Computed values

ωB97M-V//PBE0-D3(BJ) predicts that gaseous NiCl2 has a triplet → BS singlet spin-state energy ΔE of 66.2 kJ mol⁻¹. r2SCAN-D4//PBE0-D3(BJ) predicts that gaseous CoBr has a triplet → BS singlet spin-state energy ΔE of 91.1 kJ mol⁻¹. PBE0-D3(BJ) predicts that gaseous NiCp2 has a triplet → BS singlet spin-state energy ΔE of 39.6 kJ mol⁻¹. PBE0-D3(BJ) predicts that gaseous NbI3 has a triplet → BS singlet spin-state energy ΔE of 26.7 kJ mol⁻¹. ωB97M(2)//PBE0-D3(BJ) gives gaseous CoCp(CO)(OH2) (remark: a ground state's spin is unsure) a triplet → BS singlet spin-state energy ΔE of -29.1 kJ mol⁻¹. ωB97M(2)//PBE0-D3(BJ) predicts that gaseous NiCl2(NCMe) (NCMe: acetonitrile) has a triplet → BS singlet spin-state energy ΔE of 35.3 kJ mol⁻¹. ωB97M(2)//PBE0-D3(BJ) predicts that gaseous Ni(mmp)2 (mmp: 1-methoxy-2-methyl-2-propoxo) has a triplet → BS singlet spin-state energy ΔE of 2.6 kJ mol⁻¹. PBE0-D3(BJ) predicts that gaseous MoHI3 has a triplet → BS singlet spin-state energy ΔE of 35.5 kJ mol⁻¹. PBE0-D3(BJ) predicts that gaseous CoCp(CO)(thf) (thf: tetrahydrofuran) (remark: a ground state's spin is unsure) has a triplet → BS singlet spin-state energy ΔE of 33.6 kJ mol⁻¹. ωB97M(2)//PBE0-D3(BJ) gives gaseous VF3 a triplet → BS singlet spin-state energy ΔE of 33.8 kJ mol⁻¹. r2SCAN-D4//PBE0-D3(BJ) predicts that gaseous MoCl4(thf)2 (thf: tetrahydrofuran) has a triplet → BS singlet spin-state energy ΔE of 30.6 kJ mol⁻¹. ωB97M(2)//PBE0-D3(BJ) gives gaseous NiCl2(py) (py: pyridine) a triplet → BS singlet spin-state energy ΔE of 32.4 kJ mol⁻¹.